At the RPBE//r²SCAN+rVV10 level, the etch step (*NH)2(*O)SiF + HF(g) + NH3(g) → (*NH)2SiF2 + *OH + NH3(g) (HF breaking the Si-O back bond, with NH3 as the proton's relay; NH in place of two of the site's O neighbours) on hydroxylated α-cristobalite SiO2(101) (4.9 OH/nm², single silanols) (1.63 nm² cell) (remark: not checked against measurements; a proton is already shared or passed in the adsorbed state) shows a pre-reaction coadsorption energy of the two molecules (negative values indicate binding) of -0.94 eV.